Computed values

| Crystal | Symmetry | Case | Theory | Remark | Result |
|---|---|---|---|---|---|
| HZO | Pc | Sr<sub>Hf</sub>-W<sub>Hf</sub> associate, polar orthorhombic phase, Hf and Zr in alternate (001) planes, charge +1, spin 1/2, about C1 symmetry, nucleus: Zr with 7 O at 2.03 to 2.29 Å, 4.02 Å from the atom with the most spin | HSE06 | this charge is never the stable one | quadrupole coupling eQVzz/h of ⁹¹Zr 22.0 MHz; field-gradient asymmetry η 0.49; net spin on the atom (in its Voronoi cell) 0.008 electrons; net s spin on the atom (in its PAW sphere) 0.002 electrons; net p spin on the atom (in its PAW sphere) 0.003 electrons; net d spin on the atom (in its PAW sphere) 0.003 electrons |
| monoclinic zirconia | P2<sub>1</sub>/c | Cl<sub>O</sub>-Hf<sub>Zr</sub> associate, charge 0, spin 1/2, on the O site with 3 Zr at a mean 2.09 Å, about C1 symmetry, nucleus: Zr with 7 O at 2.06 to 2.30 Å, 3.3 Å from the atom with the most spin | PBEsol on HSE06 geometries | not checked against measurements | quadrupole coupling eQVzz/h of ⁹¹Zr -19.7 MHz |